Calculated properties

bare Rh(111), surface Rh atom (bonded to 9 Rh, and to P and Cl of the adsorbate; 0.2 Å above the adsorbate-free surface's top heavy atom) beside reacted PCl3 (split into P (on Rh) and 3 × Cl (on Rh)), coverage 1.01 per nm²; r²SCAN ΔSCF on r²SCAN+rVV10 geometries (remark: its lab check passed, but had no case like this; other products may be lower); binding energy E_b of the rhodium 3d5/2 level with respect to the Fermi energy after calibration to one experimental line 306.98 eV; ΔE_B(Rh 3d5/2) relative to the substrate line -0.24 eV; initial-state term of ΔE_B(Rh 3d5/2) relative to the substrate line -0.36 eV; final-state contribution to the Rh 3d5/2 core-level shift relative to the substrate peak 0.12 eV